Calculated properties

BAs(110) on an YN(100) substrate
functional: r2SCAN+rVV10
work of separation (WoS): 0.527 J/m^2
shortest interatomic distance across the interface: 3.10 Å
interface dipole potential: 0.908 eV

hexagonal CdSe(10-10) on a rhombohedral Al2O3(0001) substrate
functional: r2SCAN+rVV10
work of separation (WoS): 0.925 J/m^2
shortest interatomic distance across the interface: 2.31 Å
interface dipole potential: 1.80 eV

NbTe4(100) on a Mg(10-10) substrate
functional: r2SCAN+rVV10
work of separation (WoS): 1.24 J/m^2
shortest interatomic distance across the interface: 2.79 Å
work function of NbTe4 minus that of Mg: 1.22 eV

SrBr2(100) on a Ge(111) substrate
functional: r2SCAN+rVV10
work of separation (WoS): 0.713 J/m^2
shortest interatomic distance across the interface: 2.51 Å
interface dipole potential: -0.576 eV

fcc Co(111) on a RbSmS2(0001) substrate
functional: r2SCAN+rVV10
remark: this method failed a lab check: work of separation
work of separation (WoS): 0.385 J/m^2

Er2O2Se(0001) on a SnO2(110) substrate, coincidence cell 3
functional: r2SCAN+rVV10
work of separation (WoS): 1.07 J/m^2
shortest interatomic distance across the interface: 2.06 Å
interface dipole potential: -1.25 eV

yttrium manganese silicide (YMnSi) in Pnma
functional: DFT (r2SCAN)
calculated band-gap energy: 0.00 eV

PbI2/PdS2 vdW heterojunction
functional: r2SCAN+rVV10 with HSE06 band edges
band offset CBM(PbI2) − CBM(PdS2): -0.280 eV

P6/mmm TiB2(10-12) on Pnnm PtO2(110)
functional: r2SCAN+rVV10
shortest interatomic distance across the interface: 1.95 Å
interface dipole potential: -3.98 eV

P42/mnm RuO2(100) on Fm-3m MgO(100), fit 2
functional: r2SCAN+rVV10
remark: this method failed a lab check: work of separation
work of separation (WoS): 1.03 J/m^2

MnSe(100) on a CuAlSe2(110) substrate
functional: r2SCAN+rVV10
work of separation (WoS): 0.621 J/m^2
shortest interatomic distance across the interface: 2.48 Å
interface dipole potential: -1.06 eV

Pm-3m VRh3(110) on Fm-3m NiSi2(110)
functional: r2SCAN+rVV10
work of separation (WoS): 4.39 J/m^2
shortest interatomic distance across the interface: 2.31 Å
work function of VRh3 minus that of NiSi2: -0.390 eV